amorphous phase of InGaZnO₄ (3 K/ps quench), In atom (neighbours O at 2.05, 2.08, 2.16, 2.19 and 2.29 Å; nearest metal In at 3.14 Å; 4.93 Å from the defect) at an O vacancy (charge +1; the missing O was bonded to 1 In, 1 Ga and 2 Zn; nearest metals Ga at 1.8 Å, Zn at 1.9 Å, In at 2.5 Å, Zn at 2.8 Å and Ga at 3.6 Å) by r2SCAN (remark: not checked against measurements; a learned potential made the glass; it may ionize in a larger cell; this method's Ga and In couplings were 30 to 70% too small in two measured radicals; the isotropic part lacks core polarization; this form is never the stable one in HSE06) -> ¹¹⁵In isotropic hyperfine coupling constant 194 MHz, weakest principal hyperfine coupling to the indium-115 nucleus 190 MHz, ¹¹⁵In A-tensor principal value (middle by absolute value) 191 MHz, A_max(¹¹⁵In) (hyperfine principal value of largest magnitude) 200 MHz
amorphous In-Ga-O with In:Ga = 1:2, In atom (neighbours O at 2.07, 2.11, 2.13 and 2.24 Å; nearest metal Ga at 2.81 Å; 2.77 Å from the defect) with the most spin in its sphere at an O vacancy holding one H (charge 0; as H on metal; the missing O was bonded to 3 In and 1 Ga; nearest metals Ga at 1.8 Å, In at 2.2 Å, In at 2.4 Å, In at 2.8 Å and Ga at 3.0 Å) by r2SCAN (remark: not checked against measurements; a learned potential made the glass; this method's Ga and In couplings were 30 to 70% too small in two measured radicals; the isotropic part lacks core polarization; this form is never the stable one in HSE06) -> ¹¹⁵In isotropic hyperfine coupling constant 2530 MHz, weakest principal hyperfine coupling to the indium-115 nucleus 2458 MHz, ¹¹⁵In A-tensor principal value (middle by absolute value) 2464 MHz, A_max(¹¹⁵In) (hyperfine principal value of largest magnitude) 2669 MHz
a-In–Ga–Zn–O with cation ratio In:Ga:Zn = 2:3:1, In atom (neighbours O at 2.07, 2.09, 2.09, 2.16 and 2.32 Å; nearest metal Ga at 3.11 Å; 2.13 Å from the defect) at an O vacancy (charge +1; the missing O was bonded to 1 In and 2 Ga; nearest metals Ga at 1.7 Å, In at 2.1 Å, Ga at 2.6 Å, Ga at 2.6 Å and Ga at 3.4 Å) by HSE06 on r²SCAN geometries (remark: not checked against measurements; a learned potential made the glass; this method's Ga and In couplings were 30 to 70% too small in two measured radicals; the isotropic part lacks core polarization; this form is never the stable one in HSE06) -> ¹¹⁵In isotropic hyperfine coupling constant 355 MHz, weakest principal hyperfine coupling to the indium-115 nucleus 332 MHz, ¹¹⁵In A-tensor principal value (middle by absolute value) 333 MHz, A_max(¹¹⁵In) (hyperfine principal value of largest magnitude) 401 MHz
amorphous In-Ga-Zn oxide (In:Ga:Zn = 4:2:3), In atom (neighbours O at 2.08, 2.12, 2.12, 2.18 and 2.22 Å; nearest metal In at 3.21 Å; 4.5 Å from the defect) at an O vacancy (charge +1; the missing O was bonded to 3 In; nearest metals In at 2.1 Å, In at 2.1 Å, In at 2.5 Å, Zn at 2.9 Å and In at 3.3 Å) by r2SCAN (remark: not checked against measurements; a learned potential made the glass; it may ionize in a larger cell; this method's Ga and In couplings were 30 to 70% too small in two measured radicals; the isotropic part lacks core polarization; this form is never the stable one in HSE06) -> ¹¹⁵In isotropic hyperfine coupling constant 205 MHz, weakest principal hyperfine coupling to the indium-115 nucleus 203 MHz, ¹¹⁵In A-tensor principal value (middle by absolute value) 204 MHz, A_max(¹¹⁵In) (hyperfine principal value of largest magnitude) 207 MHz
amorphous In-Ga-O with In:Ga = 1:1, In atom (neighbours O at 2.10, 2.19, 2.23, 2.27, 2.31, 2.49 and 2.62 Å; nearest metal Ga at 3.13 Å; 4.01 Å from the defect) at an O vacancy (charge +1; the missing O was bonded to 2 In and 1 Ga; nearest metals Ga at 2.0 Å, In at 2.1 Å, In at 2.2 Å, Ga at 3.7 Å and In at 3.7 Å) by HSE06 on r²SCAN geometries (remark: not checked against measurements; a learned potential made the glass; this method's Ga and In couplings were 30 to 70% too small in two measured radicals; the isotropic part lacks core polarization; this form is never the stable one in HSE06) -> ¹¹⁵In isotropic hyperfine coupling constant 95.0 MHz, weakest principal hyperfine coupling to the indium-115 nucleus 94.0 MHz, ¹¹⁵In A-tensor principal value (middle by absolute value) 94.0 MHz, A_max(¹¹⁵In) (hyperfine principal value of largest magnitude) 97.0 MHz
a-In–Ga–Zn–O with cation ratio In:Ga:Zn = 1:1:4, In atom (neighbours O at 2.02, 2.05 and 2.07 Å; nearest metal Zn at 3.10 Å; 1.91 Å from the defect) with the most spin in its sphere at an O vacancy (charge +1; the missing O was bonded to 1 In and 2 Zn; nearest metals Zn at 1.8 Å, In at 1.9 Å, Zn at 1.9 Å, Zn at 2.9 Å and In at 3.0 Å) by HSE06 on r²SCAN geometries (remark: not checked against measurements; a learned potential made the glass; this method's Ga and In couplings were 30 to 70% too small in two measured radicals; the isotropic part lacks core polarization; this form is never the stable one in HSE06) -> ¹¹⁵In isotropic hyperfine coupling constant 1287 MHz, weakest principal hyperfine coupling to the indium-115 nucleus 1212 MHz, ¹¹⁵In A-tensor principal value (middle by absolute value) 1214 MHz, A_max(¹¹⁵In) (hyperfine principal value of largest magnitude) 1436 MHz
a-In–Ga–Zn–O with cation ratio In:Ga:Zn = 1:2:1, In atom (neighbours O at 2.12, 2.18, 2.20, 2.20, 2.21 and 2.30 Å; nearest metal Zn at 3.11 Å; 6.17 Å from the defect) at an O vacancy holding one H (charge 0; as H on metal; the missing O was bonded to 1 In and 2 Ga; nearest metals Ga at 1.9 Å, In at 2.1 Å, Ga at 2.6 Å, Zn at 2.7 Å and In at 3.3 Å) by r2SCAN (remark: not checked against measurements; a learned potential made the glass; this method's Ga and In couplings were 30 to 70% too small in two measured radicals; the isotropic part lacks core polarization; this form is never the stable one in HSE06) -> ¹¹⁵In isotropic hyperfine coupling constant 52.8 MHz, weakest principal hyperfine coupling to the indium-115 nucleus 50.4 MHz, ¹¹⁵In A-tensor principal value (middle by absolute value) 50.6 MHz, A_max(¹¹⁵In) (hyperfine principal value of largest magnitude) 57.5 MHz
amorphous In-Ga-Zn oxide (In:Ga:Zn = 3:1:1), In atom (neighbours O at 2.08, 2.11, 2.14, 2.16 and 2.27 Å; nearest metal Ga at 3.04 Å; 2.88 Å from the defect) at interstitial H (charge 0; as H on metal; nearest metals Zn at 1.7 Å, Zn at 2.0 Å, In at 2.9 Å, In at 3.0 Å and In at 3.2 Å) by r2SCAN (remark: a learned potential made the glass; the structure isn't a minimum in HSE06; this method's Ga and In couplings were 30 to 70% too small in two measured radicals; the isotropic part lacks core polarization; this form is never the stable one in HSE06) -> ¹¹⁵In isotropic hyperfine coupling constant -45.4 MHz, weakest principal hyperfine coupling to the indium-115 nucleus -44.1 MHz, ¹¹⁵In A-tensor principal value (middle by absolute value) -44.8 MHz, A_max(¹¹⁵In) (hyperfine principal value of largest magnitude) -47.2 MHz
amorphous In-Zn-O with In:Zn = 1:3, In atom (neighbours O at 2.09, 2.14, 2.20, 2.21 and 2.41 Å; nearest metal Zn at 3.12 Å; 2.09 Å from the defect) at an O vacancy (charge +1; the missing O was bonded to 2 In and 2 Zn; nearest metals Zn at 1.8 Å, In at 2.1 Å, Zn at 2.2 Å, In at 2.9 Å and Zn at 3.0 Å) by HSE06 on r²SCAN geometries (remark: not checked against measurements; a learned potential made the glass; it may ionize in a larger cell; this method's Ga and In couplings were 30 to 70% too small in two measured radicals; the isotropic part lacks core polarization; this form is never the stable one in HSE06) -> ¹¹⁵In isotropic hyperfine coupling constant 1295 MHz, weakest principal hyperfine coupling to the indium-115 nucleus 1250 MHz, ¹¹⁵In A-tensor principal value (middle by absolute value) 1253 MHz, A_max(¹¹⁵In) (hyperfine principal value of largest magnitude) 1381 MHz
amorphous In-Ga-Zn oxide (In:Ga:Zn = 1:1:2), In atom (neighbours O at 2.14, 2.14, 2.15, 2.16, 2.33 and 2.35 Å; nearest metal In at 3.17 Å; 2.94 Å from the defect) at interstitial H (charge 0; as H on metal; nearest metals Zn at 1.8 Å, Ga at 2.7 Å, Zn at 2.9 Å, In at 2.9 Å and In at 3.2 Å) by HSE06 on r²SCAN geometries (remark: a learned potential made the glass; the structure isn't a minimum in HSE06; this method's Ga and In couplings were 30 to 70% too small in two measured radicals; the isotropic part lacks core polarization; this form is never the stable one in HSE06) -> ¹¹⁵In isotropic hyperfine coupling constant -37.9 MHz, weakest principal hyperfine coupling to the indium-115 nucleus -37.0 MHz, ¹¹⁵In A-tensor principal value (middle by absolute value) -37.8 MHz, A_max(¹¹⁵In) (hyperfine principal value of largest magnitude) -38.8 MHz
a-In–Ga–Zn–O with cation ratio In:Ga:Zn = 4:1:1, In atom (neighbours O at 2.14, 2.18, 2.19, 2.22, 2.24 and 2.38 Å; nearest metal Zn at 3.00 Å; 4.98 Å from the defect) at an O vacancy (charge +1; the missing O was bonded to 2 In and 1 Ga; nearest metals In at 1.5 Å, Ga at 2.6 Å, In at 2.7 Å, Zn at 3.2 Å and In at 4.7 Å) by HSE06 on r²SCAN geometries (remark: not checked against measurements; a learned potential made the glass; this method's Ga and In couplings were 30 to 70% too small in two measured radicals; the isotropic part lacks core polarization; this form is never the stable one in HSE06) -> ¹¹⁵In isotropic hyperfine coupling constant 64.4 MHz, weakest principal hyperfine coupling to the indium-115 nucleus 61.7 MHz, ¹¹⁵In A-tensor principal value (middle by absolute value) 61.9 MHz, A_max(¹¹⁵In) (hyperfine principal value of largest magnitude) 69.7 MHz
amorphous In-Ga-Zn oxide (In:Ga:Zn = 2:1:1), In atom (neighbours O at 2.01, 2.07, 2.07 and 2.25 Å; nearest metal Zn at 3.16 Å; 2.31 Å from the defect) at an O vacancy (charge +1; the missing O was bonded to 1 In, 1 Ga and 1 Zn; nearest metals Ga at 1.6 Å, In at 2.3 Å, Zn at 2.6 Å, Ga at 3.4 Å and Zn at 3.5 Å) by HSE06 on r²SCAN geometries (remark: not checked against measurements; a learned potential made the glass; this method's Ga and In couplings were 30 to 70% too small in two measured radicals; the isotropic part lacks core polarization; this form is never the stable one in HSE06) -> ¹¹⁵In isotropic hyperfine coupling constant 254 MHz, weakest principal hyperfine coupling to the indium-115 nucleus 220 MHz, ¹¹⁵In A-tensor principal value (middle by absolute value) 223 MHz, A_max(¹¹⁵In) (hyperfine principal value of largest magnitude) 318 MHz
amorphous In-Zn-O with In:Zn = 2:1, In atom (neighbours O at 2.08, 2.08, 2.10 and 2.24 Å; nearest metal Zn at 3.18 Å; 1.9 Å from the defect) with the most spin in its sphere at an O vacancy (charge +1; the missing O was bonded to 3 In; nearest metals In at 1.9 Å, In at 2.1 Å, In at 2.2 Å, Zn at 3.5 Å and Zn at 3.6 Å) by HSE06 on r²SCAN geometries (remark: not checked against measurements; a learned potential made the glass; the structure isn't a minimum in HSE06; it may ionize in a larger cell; this method's Ga and In couplings were 30 to 70% too small in two measured radicals; the isotropic part lacks core polarization; this form is never the stable one in HSE06) -> ¹¹⁵In isotropic hyperfine coupling constant 2163 MHz, weakest principal hyperfine coupling to the indium-115 nucleus 2096 MHz, ¹¹⁵In A-tensor principal value (middle by absolute value) 2101 MHz, A_max(¹¹⁵In) (hyperfine principal value of largest magnitude) 2293 MHz
a-In–Ga–Zn–O with cation ratio In:Ga:Zn = 2:1:2, In atom (neighbours O at 2.05, 2.16, 2.16, 2.18 and 2.39 Å; nearest metal Zn at 3.05 Å; 2.12 Å from the defect) at an O vacancy (charge +1; the missing O was bonded to 2 In and 1 Ga; nearest metals In at 1.7 Å, In at 2.1 Å, Ga at 2.1 Å, Ga at 3.2 Å and Zn at 3.4 Å) by LAK on r²SCAN geometries (remark: not checked against measurements; a learned potential made the glass; it may ionize in a larger cell; the isotropic part lacks core polarization; this form is never the stable one in HSE06) -> ¹¹⁵In isotropic hyperfine coupling constant 748 MHz, weakest principal hyperfine coupling to the indium-115 nucleus 703 MHz, ¹¹⁵In A-tensor principal value (middle by absolute value) 708 MHz, A_max(¹¹⁵In) (hyperfine principal value of largest magnitude) 833 MHz
amorphous In-Zn oxide (In:Zn = 5:1), In atom (neighbours O at 2.04, 2.10, 2.17, 2.25, 2.25 and 2.34 Å; nearest metal Zn at 2.98 Å; 3.95 Å from the defect) at an O vacancy holding two H (charge +1; as two H on metals; the missing O was bonded to 4 In and 1 Zn; nearest metals Zn at 1.9 Å, In at 2.4 Å, In at 2.6 Å, In at 2.8 Å and In at 2.8 Å) by HSE06 on r²SCAN geometries (remark: a learned potential made the glass; the structure isn't a minimum in HSE06; this method's Ga and In couplings were 30 to 70% too small in two measured radicals; the isotropic part lacks core polarization; this form is never the stable one in HSE06) -> ¹¹⁵In isotropic hyperfine coupling constant -20.2 MHz, weakest principal hyperfine coupling to the indium-115 nucleus -19.8 MHz, ¹¹⁵In A-tensor principal value (middle by absolute value) -20.1 MHz, A_max(¹¹⁵In) (hyperfine principal value of largest magnitude) -20.7 MHz
amorphous In-Zn oxide (In:Zn = 1:2), In atom (neighbours O at 2.08, 2.08, 2.13, 2.13 and 2.18 Å; nearest metal Zn at 2.98 Å; 3.24 Å from the defect) at interstitial H (charge 0; as H on metal; nearest metals Zn at 1.8 Å, Zn at 1.8 Å, Zn at 1.9 Å, Zn at 2.8 Å and In at 3.2 Å) by HSE06 on r²SCAN geometries (remark: a learned potential made the glass; this method's Ga and In couplings were 30 to 70% too small in two measured radicals; the isotropic part lacks core polarization; this form is never the stable one in HSE06) -> ¹¹⁵In isotropic hyperfine coupling constant -32.8 MHz, weakest principal hyperfine coupling to the indium-115 nucleus -32.4 MHz, ¹¹⁵In A-tensor principal value (middle by absolute value) -32.9 MHz, A_max(¹¹⁵In) (hyperfine principal value of largest magnitude) -33.0 MHz
a-In–Ga–Zn–O with cation ratio In:Ga:Zn = 3:2:1, In atom (neighbours O at 2.01, 2.13, 2.19 and 2.22 Å; nearest metal Ga at 2.86 Å; 1.91 Å from the defect) with the most spin in its sphere at an O vacancy (charge +1; the missing O was bonded to 3 In and 1 Ga; nearest metals In at 1.9 Å, In at 2.3 Å, In at 2.5 Å, Ga at 2.8 Å and In at 3.8 Å) by r2SCAN (remark: not checked against measurements; a learned potential made the glass; it may ionize in a larger cell; this method's Ga and In couplings were 30 to 70% too small in two measured radicals; the isotropic part lacks core polarization; this form is never the stable one in HSE06) -> ¹¹⁵In isotropic hyperfine coupling constant 2270 MHz, weakest principal hyperfine coupling to the indium-115 nucleus 2208 MHz, ¹¹⁵In A-tensor principal value (middle by absolute value) 2213 MHz, A_max(¹¹⁵In) (hyperfine principal value of largest magnitude) 2390 MHz
amorphous In-Ga-O with In:Ga = 1:5, In atom (neighbours O at 2.13, 2.14, 2.16, 2.17, 2.22 and 2.43 Å; nearest metal Ga at 3.06 Å; 3.64 Å from the defect) at an O vacancy (charge +1; the missing O was bonded to 3 Ga; nearest metals Ga at 1.5 Å, Ga at 2.4 Å, Ga at 2.7 Å, Ga at 2.8 Å and Ga at 3.1 Å) by LAK on r²SCAN geometries (remark: not checked against measurements; a learned potential made the glass; it may ionize in a larger cell; the isotropic part lacks core polarization; this form is never the stable one in HSE06) -> ¹¹⁵In isotropic hyperfine coupling constant 97.0 MHz, weakest principal hyperfine coupling to the indium-115 nucleus 95.0 MHz, ¹¹⁵In A-tensor principal value (middle by absolute value) 96.0 MHz, A_max(¹¹⁵In) (hyperfine principal value of largest magnitude) 101 MHz